* wurtzite ZnO (P63mc), F on O's site next to N on O's site, charge 0, Cs symmetry, atom: the defect's N, with 4 Zn as neighbours: DFT (r2SCAN) largest wavenumber from the one-atom partial Hessian (rest of the lattice frozen) 650 1/cm, Einstein-oscillator wavenumber ν̃_E for one atom vibrating along its second-stiffest axis in an otherwise rigid lattice 611 1/cm, Einstein wavenumber along the softest principal axis (all other atoms fixed) 531 1/cm
* gas-phase reaction GeMe3(CH2Ph) → GeMe3 + CH2Ph: PBE0-D3(BJ) r(Ge-C), leaving ligand, reactant geometry 1.976 Å, Wiberg-Mayer bond order to the leaving group (total) 0.84, compliance-based force constant of the bond that breaks 230 N/m, Bader charge of the leaving ligand in the reactant -0.41 e, electronic dissociation energy to unrelaxed fragments 341 kJ mol⁻¹
* the reaction SiF* → F* + Si* on Mo(110): harmonic transition-state theory on RPBE//rev-vdW-DF2 log₁₀ of the forward rate constant k_f (s⁻¹) at 200 °C 0.2, log₁₀ of the forward rate constant k_f (s⁻¹) at 300 °C 2.4, log₁₀ of the forward rate constant k_f (s⁻¹) at 400 °C 3.9, lg(k_rev/s⁻¹) at 300 °C, site-normalised, unit coverages 6.3
* pristine RuAl(110), Cl atom (bonded to Al and 2 Ru of the surface; one of 2 alike) of reacted GaCl3 (split into ClGa (on Ru) and 2 × Cl (on Al and Ru)), coverage 1.00 per nm²: r2SCAN+rVV10 (remark: other products may be lower) adsorbate–substrate bond distance d(Cl–Al) 2.41 Å, shortest Cl(adsorbate)–Ru(surface) bond length 2.46 Å, maximum bond length r_max(Cl–Ru_surf) 2.49 Å, Δz above the uppermost heavy atom of the adsorbate-free surface 1.9 Å
* LaPdCd2 (Cmcm), r2SCAN structure, axes a < c < b: LAK ballistic conductance per unit area across the (001) plane 0.297 ×10¹⁵ S/m², ballistic conductance per unit area across the (100) plane 0.441 ×10¹⁵ S/m², ballistic conductance per unit area across the (010) plane 0.209 ×10¹⁵ S/m², ballistic conductance per unit area across the (110) plane 0.420 ×10¹⁵ S/m², ballistic conductance per unit area across the (101) plane 0.418 ×10¹⁵ S/m², ballistic conductance per unit area across the (011) plane 0.276 ×10¹⁵ S/m²
* the reaction CH3CCH3* → CH3CCH2* + H* on Si-terminated C49-TiSi2(021) (axes a < c < b): optB88-vdW//rev-vdW-DF2 (remark: the same calculation in rev-vdW-DF2 missed its lab check) E_TS − E_IS, with the adsorbed reactant as initial state 0.55 eV
* a 5-atom Al cluster on Ru(0001), lowest form found, unreacted with the surface: DFT-PBEsol (remark: the same calculation in r2SCAN+rVV10 missed its lab check; a larger cell may hold a lower, longer shape) binding energy of one atom to the rest of the adsorbed cluster, relative to an isolated adatom (positive if bound) 0.42 eV
* N(ad) layer on Sc/Si-terminated ScSi(010) (cell edges c < a < b), 1.16 nm² cell: rev-vdW-DF2 (remark: not checked against measurements; the surface itself rearranges; lies above a mixture of thinner and denser layers in rev-vdW-DF2; the thin slab's top layer has slid) average formation energy per adsorbed species at 12.0 per square nanometre, relative to N2 in the gas phase -1.30 eV
* AlN(10-10), with one NH2 on each top Al and one H on each top N, reaction N-H* + N-AlMe2* → (N)2AlMe* + CH4 (later ligand exchange; following N-H* + AlMe3 → N-AlMe2* + CH4; the grafted Al is bonded to one N and one NH2 of the surface), 0.93 nm² cell: r2SCAN+rVV10 (remark: this method missed its lab check on barriers; a higher saddle may lie on the way; a lower path may exist) E_a 1.55 eV, reverse reaction barrier relative to the adsorbed product state 0.97 eV
* reaction Nb(cyclo[CCHCHCHCH])(Cp)* → Nb(Cp)* + cyclo[CCHCHCHCH]* on Si-terminated NbSi2(10-12): harmonic transition-state theory on RPBE//rev-vdW-DF2 (remark: the barrier may be far too high, as the path may not begin at the reactant's lowest pose) log₁₀ of the forward rate constant k_f (s⁻¹) at 200 °C 7.3, log₁₀ of the forward rate constant k_f (s⁻¹) at 300 °C 8.4, log₁₀ of the forward rate constant k_f (s⁻¹) at 400 °C 9.2
* amorphous Ta2O5 with 4.7 OH/nm², reaction [C4H9S]* + Hf(NMe2)4 → NMe2* + [C4H9S]Hf(NMe2)3 (Hf(NMe2)4 = tetrakis(dimethylamido)hafnium) at a full inhibitor layer of butanethiol (bound by BuSH + OH* → C4H9S* + H2O; 3.1 per nm²), 1.27 nm² cell, gas at 10 Pa: transition-state theory on HSE06-D3(BJ)//r2SCAN+rVV10 (remark: not checked against measurements; no saddle was found; one patch of a glass that a learned potential made; the products lie above the transition state; the slab has a lower form; with estimated vibrations) log10 of the reactive sticking coefficient at 250 °C -0.6
* amorphous phase of In-Ga-Zn-O with 4:2:3 cation stoichiometry, O atom (bonded to 2 In and 1 Ga; to 1 In, 1 Ga and 1 Zn without the defect; 3.16 Å from the defect) at an O vacancy (charge 0; the missing O was bonded to 1 In, 1 Ga and 1 Zn; nearest metals In at 1.4 Å, Zn at 1.9 Å, Zn at 2.7 Å, Ga at 3.1 Å and In at 3.4 Å): LAK on r2SCAN geometries (remark: such values missed their lab check; a learned potential made the glass) ¹⁷O quadrupolar coupling constant C_Q 5.00 MHz